Calculated properties

α-Al2O3 [R-3c], F on O's site next to interstitial H, net spin 0 μB at charge +2 and 1 μB at charge +1, in a metastable form at charge +2
functional: HSE06
remark: one charge is never the lowest (negative U); the pair isn't bound at some charges; one vibration describes it poorly; from an extrapolated curve; such values missed their lab check
mean number of phonons emitted (Huang–Rhys factor) on relaxing in charge state +1 from the charge +2 geometry: 61

ZB gallium(III) arsenide, V(Ga)–Zn(Ga), total magnetic moment 2 μB for q = 0 and 1 μB for q = -1
functional: DD-r2SCAN
remark: the same atoms are lower as another defect; it has rearranged away from the named sites; one vibration describes it poorly; from an extrapolated curve; such values missed their lab check
mean number of phonons emitted (Huang–Rhys factor) on relaxing in charge state 0 from the charge -1 geometry: 32

wurtzite gallium(III) nitride [P63mc], H(i)–F(N), total magnetic moment 0 μB for q = +3 and 1 μB for q = +2
functional: DD-r2SCAN
remark: one charge is never the lowest (negative U); the pair isn't bound at some charges; one vibration describes it poorly; such values missed their lab check
mean number of phonons emitted (Huang–Rhys factor) on relaxing in charge state +3 from the charge +2 geometry: 41
effective phonon frequency ħΩ for charge state +3 in the +3/+2 configuration coordinate diagram: 29 meV
effective phonon frequency ħΩ for charge state +2 in the +3/+2 configuration coordinate diagram: 29 meV
full width at half maximum of the emission band at 0 K for hole capture at charge +2: 0.49 eV

bixbyite yttrium(III) oxide, O(i), spin magnetic moments of 0 and 1 μB in charge states 0 and -1, respectively, metastable in charge state 0
functional: HISS
remark: a lower electronic state was found; one charge is never the lowest (negative U); one vibration describes it poorly; from an extrapolated curve; such values missed their lab check
mean number of phonons emitted (Huang–Rhys factor) on relaxing in charge state -1 from the charge 0 geometry: 150

α-quartz SiO2 [P3221], Zr on Si's site next to interstitial H, net spin 1 μB at charge 0 and 0 μB at charge -1, in a metastable form at charge 0
functional: r²SCAN
remark: one charge is never the lowest (negative U); one vibration describes it poorly; such values missed their lab check
mean number of phonons emitted (Huang–Rhys factor) on relaxing in charge state 0 from the charge -1 geometry: 56
effective phonon frequency ħΩ for charge state 0 in the 0/-1 configuration coordinate diagram: 30 meV
mean number of phonons emitted (Huang–Rhys factor) on relaxing in charge state -1 from the charge 0 geometry: 47
effective phonon frequency ħΩ for charge state -1 in the 0/-1 configuration coordinate diagram: 56 meV
full width at half maximum of the emission band at 0 K for hole capture at charge -1: 0.63 eV

germanium-I, Sn(Ge)–S(Ge), total magnetic moment 1 μB for q = +1 and 0 μB for q = 0
functional: HSE06
remark: it has rearranged away from the named sites; one vibration describes it poorly; from an extrapolated curve; such values missed their lab check
mean number of phonons emitted (Huang–Rhys factor) on relaxing in charge state +1 from the charge 0 geometry: 44

4H-SiC [P63mc], O on C's site next to interstitial H, on the hexagonal site of C, net spin 0 μB at charge +3 and 1 μB at charge +2
functional: HISS
remark: one charge is never the lowest (negative U); the pair isn't bound at some charges; one vibration describes it poorly; such values missed their lab check
mean number of phonons emitted (Huang–Rhys factor) on relaxing in charge state +3 from the charge +2 geometry: 17
effective phonon frequency ħΩ for charge state +3 in the +3/+2 configuration coordinate diagram: 55 meV
mean number of phonons emitted (Huang–Rhys factor) on relaxing in charge state +2 from the charge +3 geometry: 17
effective phonon frequency ħΩ for charge state +2 in the +3/+2 configuration coordinate diagram: 52 meV
full width at half maximum of the emission band at 0 K for hole capture at charge +2: 0.35 eV